r²SCAN gives Mo<sub>2</sub>As<sub>3</sub> (C2/m, No. 12) (under biaxial strain of -0.8% in the (001) plane) a density of states within about 0.2 eV of the Fermi energy of 0.371 states/eV per atom, a strain energy of 1.704 meV atom⁻¹ and an average in-plane stress (tensile positive) of -2.069 GPa.

HSE06 gives Nb3Ag2 (P63/mmc) a cell volume per atom of 20 A^3/atom.

PBEsol predicts that Ti2SiGeO8 (I-4m2) has a static relative permittivity of 29.

LDA gives Ba<sub>2</sub>PtNiSb<sub>2</sub> (P-6m2, No. 187) a density of states within about 0.2 eV of the Fermi energy of 1.003 states/eV per atom and a max. atomic spin moment m<sub>s</sub> of 0.000 μB.